DFT results

When the (01-12) surface plane of AlGa<sub>2</sub>Ni<sub>2</sub> in P-3m1, #164 (without spin polarization) is calculated with PBEsol, the work function is 4.79 eV. We ran PBEsol on the (101) surface plane of δ′-Ti<sub>2</sub>N and found that its work function is 2.91 eV. We ran r2SCAN on the (3-2-12) surface plane of Ru<sub>7</sub>TaTi<sub>6</sub> in R-3, #148 and found that its work function is 4.59 eV. We ran r2SCAN on the (100) surface of Ca7La4Ge6 in C2/m and found that its work function is 2.42 eV. When the (20-1) surface plane of Cu<sub>4</sub>Li<sub>3</sub>O<sub>8</sub> in P-1, #2 is calculated with r2SCAN, the work function is 6.39 eV. When the (010) surface plane of TaYN<sub>2</sub> in Pnma, #62 is calculated with r2SCAN, the work function is 3.48 eV. When the (101) surface plane of BiBa<sub>2</sub> in I4/mmm, #139 is calculated with PBEsol, the work function is 2.16 eV. When the (11-20) surface plane of Sn<sub>4</sub>ZnPt<sub>5</sub>Pd<sub>4</sub>Sc<sub>5</sub> in R3m, #160 is calculated with r2SCAN, the work function is 4.04 eV. When the (021) surface plane of In<sub>5</sub>Zn<sub>3</sub>Sr<sub>2</sub> in Ibam, #72 is calculated with r2SCAN, the work function is 3.76 eV. We ran r2SCAN on the (01-15) surface plane of Tc<sub>2</sub>Mo<sub>2</sub>Ti<sub>2</sub>Sc in R-3m, #166 and found that its work function is 3.59 eV. When the (111) surface of TiPd3Zn2 in P2/m is calculated with r2SCAN, the work function is 4.57 eV. When the (110) surface plane of In<sub>7</sub>Au<sub>3</sub> in Im-3m, #229 is calculated with r2SCAN, the work function is 4.08 eV. We ran r2SCAN on the (121) surface of Nb3Ir2B4 in Immm and found that its work function is 4.74 eV. We ran r2SCAN on the (001) surface of MnNi2 in C2/m and found that its work function is 4.63 eV. We ran r2SCAN on the (111) surface plane of orthorhombic Fe<sub>3</sub>B in Pnma, #62 and found that its work function is 4.03 eV. When the (041) surface plane of In<sub>2</sub>PdBa in Cmcm, #63 is calculated with r2SCAN, the work function is 3.10 eV. We ran r2SCAN+rVV10 on the (10-17) surface of Pt2AgCd in R-3m and found that its work function is 4.64 eV. We ran PBEsol on the (10-2) surface plane of ordered PtSn<sub>0.5</sub>Si<sub>0.5</sub> in P2<sub>1</sub>/m, #11 and found that its work function is 4.75 eV. When the (011) surface plane of AlCo in Imma, #74 is calculated with r2SCAN, the work function is 4.31 eV. We ran r2SCAN on the (112) surface plane of PrB<sub>2</sub>C<sub>2</sub> in P4/mbm, #127 and found that its work function is 2.38 eV. When the (0001) surface of Lu2Zr3C2O4 in P-3m1 is calculated with r2SCAN, the work function is 3.64 eV. We ran r2SCAN on the (010) surface of Cu2GeSeS2 in Imm2 and found that its work function is 4.64 eV. We ran r2SCAN on the (103) surface plane of GaHf<sub>9</sub>Ge<sub>4</sub> in I4/mcm, #140 and found that its work function is 3.86 eV. We ran r2SCAN+rVV10 on the (10-10) surface plane of Mo<sub>3</sub>CsSe<sub>3</sub> in P6<sub>3</sub>/m, #176 and found that its work function is 2.80 eV.